Computed values

crystal  space group  case  theory  remark  electron affinity [eV]
LiSbO₂  P4mm  isolated sheet, 1 layer  PBE0@PBE  doubtful  2.61
NbS2Cl2  C2/m  sheet, 2 layers  PBE+D3(BJ)  -  4.05